Boltzmann equation in the hybrid HSE06 gives Sc3InN2 (P63/mmc) (temperature: 900) an average phonon linewidth-to-frequency ratio at 900 K from the Boltzmann transport equation with HSE06 of 3.41 % and a relative coherence contribution to the lattice thermal conductivity at 900 K (BTE, HSE06) of 4.94 %.